[r2SCAN+rVV10] a 2-atom Sb cluster on monolayer 1T-HfS2, lowest heaped or upright form: shortest Sb-Sb distance in the cluster = 2.48 Å, closest contact with a surface S atom = 3.60 Å, Bader net charge on the supported cluster (positive = electron-deficient) = 0.06 e, net spin magnetisation of the cluster by Hirshfeld partitioning = 0.0 μB, E_adh, frozen free-cluster reference (positive = bound) = 0.25 eV
[r2SCAN+rVV10] 6-atom Sb cluster on hydroxylated monoclinic HfO2(-111), with 2.3 terminal OH and 2.3 bridging OH per nm², most stable structure that is 3D or stands on the surface: shortest Sb-Sb distance in the cluster = 2.83 Å, closest contact with a surface O atom = 2.92 Å, Bader net charge on the supported cluster (positive = electron-deficient) = 0.15 e, net spin magnetisation of the cluster by Hirshfeld partitioning = 0.0 μB, E_adh, frozen free-cluster reference (positive = bound) = 1.35 eV
[r2SCAN+rVV10] 6-atom Sb cluster on Ru(0001) covered by a full monolayer of H in fcc hollow sites, most stable structure that is 3D or stands on the surface: shortest Sb-Sb distance in the cluster = 2.90 Å, closest contact with a surface H atom = 2.61 Å, Bader net charge on the supported cluster (positive = electron-deficient) = 1.30 e, net spin magnetisation of the cluster by Hirshfeld partitioning = 0.0 μB, E_adh, frozen free-cluster reference (positive = bound) = 7.69 eV